First-principles data

Formula, Symmetry, Case, Method, Remark, Magnetic moment [μB per atom], experiment
CoV2RuO6, R3, "+2% biaxial strain in the (0001) plane, other dimensions held", LDA, -, 0.3, -
BiFeS3, "R3m, rhombohedral", at 4 GPa, PBEsol, doubtful, 0.3, -
EuRu2GaAs, "I4mm, tetragonal", "+1.5% biaxial strain in the (001) plane, other dimensions held", PBE, -, 1.4, -
MnFe7, Cmmm, +1% biaxial strain in the (010) plane, PBEsol, -, 2.0, -
ZrVS4, P-6m2, on the lattice of ZrMoS4, HSE03, doubtful, 0.2, -
NiClI, -, sheet, HSE03, -, 0.7, -
CdMnNb2O7, Ima2, -, r2SCAN, -, 0.0, -
MnCoPd3Ni3, "P4mm, tetragonal", -, PBE, -, 1.0, -
MnRh2Sn, "Fm-3m, cubic", on the lattice of MnRh2Ge, WC, -, 1.1, "unstrained MnRh2Sn (L2_1, Fm-3m): saturation moment per atom 0.775 μB"
TiAlSb2, "P-4m2, tetragonal", -, PBE, -, 0.2, -
Y3V8MnGe10, "Cm, monoclinic", -, PBE, -, 0.1, -
WV3O8, "Pmmm, orthorhombic", -, rSCAN, -, 0.4, -